TaW4Mo3 (No. 47), neutral missing tungsten atom (next to 4 Mo and 4 Ta), supercell size: 32 atoms, reference: pure elements; PET-MAD-S 1.6 (machine-learned potential); formation energy 2.55 eV